LDA on r²SCAN+rVV10 geometries run on free-standing (100)-oriented film of polar orthorhombic HfO2 (Pmn21, 3 cation layers thick), bare slab, Miller indices for a 3.4 × 5.1 × 3.8 Å cell (remark: not checked against measurements; it may have no barrier to the lower form; only metastable) finished: specific surface energy (mean of both faces) = 2.26 J/m^2, ΔE vs. bulk monoclinic (P21/c) = 1928.7 meV per cation, absolute value of the vacuum-level discontinuity across the film = 0.00 eV
r²SCAN+rVV10 run on polar o-phase (Pca21) ZrO2 (011) film with 8 layers of metal ions and vacuum on both sides, polar direction c, 38 Å² surface cell with 1 H⁺ attached to the negative face and 1 OH⁻ to the positive face (remark: not checked against measurements) finished: specific surface energy (mean of both faces, relative to the crystal and free H2O at 0 K) = 1.34 J/m^2, energy with respect to the bulk monoclinic (P21/c) phase and isolated H2O at 0 K = 430.0 meV per cation, energy of the parent bulk crystal relative to the bulk monoclinic (P21/c) phase = 34.8 meV per cation
r²SCAN on r²SCAN+rVV10 geometries run on polar o-phase (Pca21) Hf0.5Zr0.5O2 (010) film with 6 layers of metal ions and vacuum on both sides, clean 1×2 slab, polar axis along c, alternating Hf/Zr layers (remark: not checked against measurements; it may have no barrier to the lower form; only metastable) finished: specific surface energy (mean of both faces) = 1.96 J/m^2, ΔE vs. bulk monoclinic (P21/c) = 596.6 meV per cation, absolute value of the vacuum-level discontinuity across the film = 0.00 eV